DFT results

formula & case & functional & remark & areal density of Hf(film)–Ru(electrode) contacts [per nm²] & shortest contact distance between film Hf and electrode Ru atoms [angstrom] & ⟨d⟩ of Hf(film)–Ru(electrode) contacts [angstrom] \\
\hline
short-circuited Ru(0001)/Hf$_{0.5}$Zr$_{0.5}$O$_{2}$(111)/Ru(0001) capacitor with a polar Pca2_1 film & 6 cation planes thick, ordered alloy, hcp Ru strained to fit the film, abrupt single-domain model, polarization counted from cubic fluorite, with Ge in place of all the outermost cations at its top interface, polarized away from the top interface, at the interface that the polarization points toward & r²SCAN+rVV10 & not checked against measurements & 13.3 & 3.02 & 3.33 \\